Within HSE06, a S-on-O substitution in baddeleyite (ZrO2) (charge +1, spin 1/2, on the O site with 3 Zr at a mean 2.09 Å, about C1 symmetry, nucleus: O with 3 Zr at 2.08 to 2.16 Å, 2.6 Å from the atom with the most spin) (remark: this charge is never the stable one) is found to have a net p-electron spin within the atom's projector augmented-wave sphere of 0.020 electrons.
A K-on-Ga substitution in beta-Ga2O3 (C2/m) (charge +2, spin 2, on the Ga site with 4 O at a mean 1.84 Å, about C1 symmetry, nucleus: O with 2 Ga at 1.87 to 1.96 Å and 1 K at 2.36 Å, 3.69 Å from the atom with the most spin) was studied in HSE06 (remark: a lower, rearranged state exists; the ground state is unsure), where its net p-electron spin within the atom's projector augmented-wave sphere equals 0.661 electrons.
The complex formed by a Hf-on-Y substitution and a N-on-O substitution in cubic Y2O3 (Ia-3) (charge +1, spin 1/2, on the Y site with 6 O at a mean 2.28 Å, about C1 symmetry, nucleus: O with 1 Hf at 2.17 Å and 3 Y at 2.30 to 2.33 Å, 2.77 Å from the atom with the most spin) was studied in HSE06, where its net p-electron spin within the atom's projector augmented-wave sphere equals 0.032 electrons.
Within HSE06, the complex formed by a C-on-O substitution and a Sn-on-Hf substitution in monoclinic HfO2 (P21/c) (charge +1, spin 1/2, on the O site with 3 Hf at a mean 2.08 Å, about C1 symmetry, nucleus: O with 2 Hf at 1.99 to 2.10 Å and 1 Sn at 2.06 Å, 2.8 Å from the atom with the most spin) (remark: this charge is never the stable one) is found to have a net p-electron spin within the atom's projector augmented-wave sphere of 0.013 electrons.